Within GGA-PBEsol, Zn2InHgAl2 (P4mm) is found to have an energy relative to the composition-weighted average of ZnInAl and ZnHgAl in their P4/nmm forms of 0.136 meV atom⁻¹.